Compound & Symmetry & Functional & Magnitude of the Ru quadrupole coupling constant [MHz] & Highest NQR transition frequency for Ru [MHz] \\
\hline
tetragonal Hf$_{3}$MgRu$_{2}$ & P4/mmm, no. 123 & r2SCAN & 30.9 & 9.26 \\